When a (011) slab of pseudobrookite iron(III) titanate (on: cation) is calculated with DFT-r2SCAN, the adsorption energy for H$_{2}$O bound to a cationic metal or metalloid centre is -1.03 eV, the adsorption energy for NH$_{3}$ bound to a cationic metal or metalloid centre is -1.18 eV and the cation-site adsorption energy of H$_{2}$O relative to that of NH$_{3}$ is 0.15 eV.